Calculated properties

At the RPBE at r2SCAN's lattice level, the (S(C)–Hᵢ) defect complex in 4H-SiC (4H polytype, charge +1, Cs symmetry, local vibrational mode: the 2nd highest of 3) shows a harm. freq. of 1403 cm-1.
According to RPBE on rescaled rev-vdW-DF2 geometries, diffusion of subsurface N toward the Cu(100) surface (1.7 N nm⁻², initial state: lowest-energy site 2.15–4.3 Å deep, final state: lowest-energy site ≤ 2.15 Å deep) has an overall activation energy (no ZPE) of 0.89 eV.
According to transition-state theory on rev-vdW-DF2//r2SCAN+rVV10, the reaction O-H* + SiCl4 → O-SiCl3* + HCl (first ligand exchange) on α-cristobalite SiO2(101) with 4.9 single silanols per nm² (1.63 nm² cell) (remark: r2SCAN+rVV10 missed its lab check on barriers) has a log10 of the surface reaction rate constant in s⁻¹, starting from the adsorbed state, at 300 °C of 3.9 and a log10 of the surface reaction rate constant in s⁻¹, starting from the adsorbed state, at 400 °C of 5.0.
According to DFT-PBEsol, Rh_2 cluster on an h-BN monolayer (lowest total energy among the structures sampled, no cluster-surface reaction) (remark: the same calculation in r2SCAN+rVV10 missed its lab check) has an E_b/n relative to isolated adatoms (positive = attractive) of 0.95 eV, an energy to remove one atom from the cluster as an isolated adatom of 1.91 eV, a per-atom energy with the bulk metal as zero of 4.03 eV and an average binding energy per atom of the supported cluster, free-atom reference (positive = bound) of 2.65 eV.
According to r2SCAN+rVV10//rev-vdW-DF2, the dissociation of adsorbed CH₃C(C)OH into adsorbed CH₂C(C)OH and H on Ir(211) (remark: the same calculation in rev-vdW-DF2 missed its lab check) has an activation energy from the adsorbed reactant of 0.54 eV.
At the rev-vdW-DF2 level, surface decomposition of CH₂OH* to CHOH* + H* on the Si termination of CoSi₂(111) (remark: this method missed its lab check) shows an activation energy from the adsorbed reactant of 0.44 eV.
At the DFT (r2SCAN) level, an ordered alloy with Mg on 1 of 16 Si sites in Si [Fd-3m] (neutral Si15Mg cell of symmetry F-43m, in tension along [111], other stresses relaxed) shows a ΔV/V_0 at 1% tensile strain of 0.4 %, a ΔV/V_0 at 2.5% tensile strain of 0.9 %, a ΔV/V_0 at 5% tensile strain of 1.9 %, a ΔV/V_0 at 7.5% tensile strain of 3.2 %, a ΔV/V_0 at 10% tensile strain of 4.8 % and a ΔV/V_0 at 12.5% tensile strain of 6.5 %.
At the r2SCAN+rVV10 level, the reaction Ti* + 4 Hacac(g) → Ti vacancy holding 4 H + Ti(acac)4(g) at a top Ti atom (originally bonded to 5 O) on unmodified anatase TiO₂(101) (1.55 nm² supercell) (remark: this method missed its lab check on which materials etch) shows an overall energy of reaction per atom etched of -0.85 eV.
At the rev-vdW-DF2 level, Al(N(CH₃)₂)(CH₃)₂ on the Al-terminated Al₃Ti(110) surface (remark: some starts fell apart, so it may be short-lived) shows a minimum Al(ads)-Al(surf) bond distance of 2.61 angstrom, a minimum adsorbate–surface Al–Ti distance of 2.96 angstrom, a minimum adsorbate–surface C–Al distance of 2.23 angstrom, a minimum adsorbate–surface N–Al distance of 2.00 angstrom, a longest Al–C bond in the adsorbed species of 2.20 angstrom and an Al-N bond length of the adsorbed species of 2.00 angstrom.
According to LAK on r2SCAN geometries, an O atom (bonded to 1 Ga and 2 Zn at 1.84 to 1.95 Å) in amorphous In-Ga-Zn oxide (In:Ga:Zn = 1:1:2) (defect-free, quenched sample 2) (remark: such values missed their lab check; a learned potential made the glass) has a nuclear quadrupole coupling constant C_Q of ¹⁷O of 3.38 MHz.
At the DFT-PBEsol level, interstitial N at the (011) twin boundary in MnP-type NiSi (one solute atom per 0.66 nm²) (remark: not checked against measurements) shows a Rice-Wang change in work of separation per solute atom, solute left in its as-cleaved position (negative if embrittling) of -1.66 eV.
According to r2SCAN on r2SCAN+rVV10 geometries, the reaction Al-O + CH3OH → Al-OCH3 + H-O of one molecule with one Al-O bond in vitreous Al₂O₃ (for one 1.73 Å Al–O bond chosen for its low-energy transition state, attacked Al coordinated by 4 O, leaving O by 3 Al, Al–O–Al angles 127° and 134° to that bond) (remark: barely checked against measurements; a learned potential made the glass; other bonds change too; probably about 0.2 eV too low, to judge by coupled cluster on molecules; the search is unsure in glasses with a metal; includes the molecule's move from another atom, where it may react more easily; the attacked bond doesn't fully break) has an E_TS − E(lowest state of the molecule beside the bond) of 0.32 eV.